Calculated properties

## SrPb4Se2S3 [Immm]
GW (G0W0@HSE06) results
calculated band-gap energy: 1.49 eV

## Eu3 In1 O1 [#221]
DFT-HSE06 results
magnetic moment per atom: 4.38 μ_B/atom